When TiZr3SSe7 [P3m1] (-0.5% biaxial strain in the (0001) plane) is calculated with rVV10 (remark: without LO-TO splitting), the maximum zone-center phonon frequency (no LO-TO splitting) is 306 1/cm.